Calculated properties

According to r2SCAN, Er6Co2Ga (Immm) has a Curie–Weiss temperature excluding 4f moments of 203 K. According to r2SCAN+U, tetragonal Ba₅Sm₈Mn₄O₂₁ (I4/m) has a Curie–Weiss temperature excluding 4f moments of -20 K. According to r2SCAN+U, trigonal DyCrTeO₆ (P-31c) has a Curie–Weiss temperature excluding 4f moments of -31 K. According to r2SCAN, monoclinic Ba₂PrRuO₆ (C2/m) has a Curie–Weiss temperature excluding 4f moments of -209 K. According to r2SCAN+U, PrVO3 (P21/c) has a Curie–Weiss temperature excluding 4f moments of -53 K. At the r2SCAN level, cubic Nd₂Ru₂O₇ (Fd-3m) shows a Curie–Weiss temperature excluding 4f moments of -501 K. According to r2SCAN, LiPr2IrO6 (P21/c) has a Curie–Weiss temperature excluding 4f moments of 18 K. At the r2SCAN level, orthorhombic NdFeSi₂ (Cmcm) (remark: With all its spins parallel, the crystal lies 4.0 meV per spin above this order in r2SCAN, which is far less than in the model. So its spins don't follow the model, and none of these values can be relied on) shows a Curie–Weiss temperature excluding 4f moments of -479 K. According to r2SCAN, pyrochlore Dy₂Ru₂O₇ has a Curie–Weiss temperature excluding 4f moments of -449 K. According to r2SCAN+U, tetragonal BaPr₂CuO₅ (P4/mbm) has a Curie–Weiss temperature excluding 4f moments of 4.6 K. At the r2SCAN level, Ba2SmOsO6 (Fm-3m) shows a Curie–Weiss temperature excluding 4f moments of -385 K. According to r2SCAN, cubic PrCu₃Ru₄O₁₂ (Im-3) has a Curie–Weiss temperature excluding 4f moments of 243 K. At the r2SCAN level, hexagonal ErCo₃B₂ (P6/mmm) shows a Curie–Weiss temperature excluding 4f moments of 73 K. At the r2SCAN+U level, trigonal TmCrTeO₆ (P-31c) shows a Curie–Weiss temperature excluding 4f moments of -32 K. According to r2SCAN+U, Ba2NdMoO6 (C2/m) has a Curie–Weiss temperature excluding 4f moments of -52 K.